1. Cs<sub>2</sub>RbAsF<sub>6</sub> in #225, (110) facet, 6.6-Å-thick slab: HISS+SOC electron affinity 0.91 eV
2. BiSb<sub>5</sub>Se<sub>6</sub>Te<sub>3</sub> in #8, 2D sheet, 2-layer-thick film: HSE06+D3(BJ) electron affinity 4.62 eV
3. cesium barium iodide (Cs<sub>2</sub>BaI<sub>4</sub>) in #12, (010) facet, 7.6-Å-thick slab: SG4 electron affinity 2.01 eV
4. rubidium silver rhodium chloride (Rb<sub>2</sub>AgRhCl<sub>6</sub>) in #164, (11-20) facet, 10.4-Å-thick slab: r²SCAN+D3(BJ)-ATM electron affinity 4.53 eV